dissociative electron attachment to gas-phase TiOI yielding TiI⁻ + O
functional: r2SCAN-D4//ωB97X-D3(BJ)
remark: not checked against measurements
thermodynamic threshold (T = 0 K): 6.11 eV

Lu/Nb co-substituted Pca2₁ HfO2 (Lu on 12.5% of cation sites, Nb on 12.5% of cation sites), unstressed, one Hf24Lu4Nb4O64 SQS, uniform polarization inversion, polar → tetragonal → reversed polar
functional: PBEsol
remark: the same calculation in r2SCAN+rVV10 missed its lab check; real films switch at far lower fields
intrinsic coercive field from the maximum slope of the switching path, forward: 13.1 MV/cm
intrinsic coercive field from max. dE/dP along the path, backward switching: 14.8 MV/cm

aqueous cleavage of the Si-H bond of Si(SiH3)(CH3)(OH)-H (a cluster model of silicon with carbon) by OH⁻, 3 additional explicit H₂O, etchant at 1 mol L⁻¹, alternative pathway (associative) rather than the lowest found
functional: LC-ωPBE-D3(BJ)/SMD//B3LYP-D4
remark: this method missed its lab check
Gibbs free energy of activation ΔG‡ at 25 °C for the greatest climb from the reactants or any previously reached minimum: 60.2 kJ/mol

orthorhombic TiSi2 (#70), magnesium diffusion via vacancies, Si-site substitutional–vacancy pair, vacancy also on the Si site, a shortest and c longest axis
functional: optB86b-vdW on r2SCAN geometries
remark: not checked against measurements; activation energies built on it missed their lab check
3D migration barrier: 1.03 eV
peak energy of the highest impurity–vacancy exchange step, measured from the most strongly bound impurity–vacancy pair: 0.26 eV

beta-Ga2O3, manganese substitutional on gallium, charge 0, spin 2, on the Ga site with 6 O at a mean 2.00 Å, about C1 symmetry, nucleus: Mn with 6 O at 1.92 to 2.21 Å, part of the defect and with the most spin
functional: r2SCAN on HSE06 geometries
remark: transition-metal guests' couplings missed their lab check; the orbital term is left out, and may be large
⁵⁵Mn Fermi contact parameter: -109 MHz
⁵⁵Mn anisotropic hyperfine coupling b (A∥ = a + 2b): 30.7 MHz

a-InGaZnO (In:Ga:Zn = 1:1:2), In atom (with a share of the trapped electrons; neighbours O at 2.16, 2.18, 2.19 and 2.38 Å; nearest metal In at 2.86 Å; 2.07 Å from the defect) at an O vacancy holding one H (charge -1; as H on metal; the missing O was bonded to 1 In, 1 Ga and 2 Zn; nearest metals In at 1.7 Å, In at 2.1 Å, Zn at 2.2 Å, Ga at 2.7 Å and Zn at 3.2 Å)
functional: r2SCAN
remark: not checked against measurements; a learned potential made the glass; metals trap two of the electrons, and in HSE06 such forms are almost never as stable as charge +1; includes a lasting rearrangement of the glass; without the cell's charged background, about 0.2 eV higher per unit of positive charge; with the core hole its sign may differ
initial-state In 1s binding energy relative to the average for indium in the defect-free film: 0.17 eV
In 1s binding energy shift in the initial-state approximation, relative to the same atom without the defect: 0.25 eV

low-cristobalite SiO2 (101) facet carrying trimethylsilyloxy groups at 2.4/nm² and OH at 2.4/nm², N atom (in C4H12N2Sn, which has no bond to the surface; bonded to 2 C and Sn; one of 2 alike) of reacted Sn(NMe2)4 (split into C4H12N2Sn (with no bond to the surface), C2H6N (on Si) and C3H9N (with CH3 from the slab, with no bond to the surface)), adsorbed at an areal density of 0.61/nm²
functional: HSE06 ΔSCF on r2SCAN+rVV10 geometries
remark: not checked against measurements; one of several forms of this termination; other products may be lower
N 1s XPS peak shift in binding energy, referenced to the N site bonded to 2 C and Sn in the gas-phase TDMASn precursor: -1.55 eV

the reaction CH3I* → CH3* + I* on Mo(111)
functional: harmonic transition-state theory on optB88-vdW//rev-vdW-DF2
remark: the same calculation in rev-vdW-DF2 missed its lab check on barriers
log10 of the rate constant of the forward reaction in s⁻¹ at 200 °C: 11.6
log10 of the rate constant of the forward reaction in s⁻¹ at 300 °C: 11.7
log10 of the rate constant of the forward reaction in s⁻¹ at 400 °C: 11.8
log10 of the reverse reaction rate per site in s⁻¹ at unit coverages and 300 °C: -6.8
base-10 logarithm of the reactive sticking coefficient at 300 °C: 0.0

gaseous Co(CO)2(NO)(PH3)⁺, doublet, cation of: dicarbonyl(nitrosyl)(phosphine)cobalt
functional: ωB97X-D3(BJ)
Hirshfeld charge on Co: 0.14 e
net charge on each carbonyl ligand from Hirshfeld population analysis: 0.16 e
Hirshfeld charge on the nitrosyl ligand: 0.18 e
Hirshfeld charge on PH3: 0.37 e
integrated spin density on the Co atom (Hirshfeld partitioning): 1.70
minimum Hirshfeld spin population on a single CO ligand: 0.01

gas-phase ion-pair formation e⁻ + GeH3(NHMe) → GeH2(NHMe)⁺ + H⁻ + e⁻
functional: r2SCAN-D4//ωB97X-D3(BJ)
remark: not checked against measurements
thermodynamic threshold (T = 0 K): 9.27 eV

gas-phase dissociative ionization e⁻ + BMe2(NHMe) → BMe2 + NHMe⁺ (rearranged) + 2 e⁻
functional: r2SCAN-D4//ωB97X-D3(BJ)
remark: not checked against measurements
thermodynamic threshold (T = 0 K): 11.40 eV

Ni(CH2CHCH2)Cp adsorbed on Ni/Si-terminated NiSi(111) precovered with 13.0 Si per nm², cell cross-section 1.16 nm^2
functional: rev-vdW-DF2
net charge of the adsorbed species by Bader analysis: -1.10 e
change in work function due to adsorption: -0.34 eV
highest unscaled harmonic adsorbate frequency ω_max: 3113 cm^-1

gas-phase reaction Bi(OiPr)3 + H2O → Bi(OH)(OiPr)2 + iPrOH
functional: transition-state theory on ωB97M-V//PBE0-D3(BJ)
remark: not checked against measurements; the barrier from the reactants' complex may be much higher
log10(k_obs/s⁻¹) under pseudo-first-order conditions, 100 Pa co-reactant, 200 °C: 0.1
log10(k_obs/s⁻¹) under pseudo-first-order conditions, 100 Pa co-reactant, 300 °C: 0.5
log10(k_obs/s⁻¹) under pseudo-first-order conditions, 100 Pa co-reactant, 400 °C: 0.8

V_O–H complex near the a-Al2O3/a-InGaZnO4 interface, within non-crystalline Al2O3, 0.6 Å from interface no. 1
functional: r2SCAN
remark: one site in one model; shallow levels aren't counted; the passivant doesn't stay bonded at the defect; its depth differs with its charge
lowest-formation-energy charge state across the whole amorphous InGaZnO4 band gap: 3 e

CoSi2 (Fm-3m), randomly placed interstitial C atoms, 2.9 per 100 lattice sites, begun on the site that a DFT search chose
functional: PBEsol
remark: the interstitials may not be on their most stable site
typical spacing from one carbon atom to the closest other carbon atom: 4.68 Å
typical nearest-neighbor distance from C to Co: 1.82 Å
typical nearest-neighbor distance from C to Si: 1.77 Å
typical spacing from one cobalt atom to the closest other cobalt atom: 3.70 Å
typical nearest-neighbor distance from Co to Si: 2.27 Å
typical spacing from one silicon atom to the closest other silicon atom: 2.60 Å

self-trapped holes (a peroxide at charge +2) in amorphous In-Ga-Zn oxide (In:Ga:Zn = 3:2:1), on atoms within a few Å of an O site at the top of the valence band, originally bonded to Zn at 1.89 Å, Zn at 1.95 Å, In at 2.00 Å
functional: HSE06 (relaxed in HSE06)
remark: a learned potential made the glass; not checked against measurements, and a related check on crystals missed; one site in one model
transition level ε(2+/0) measured down from the CBM: 1.69 eV
transition level ε(2+/0) measured from the VBM: 0.91 eV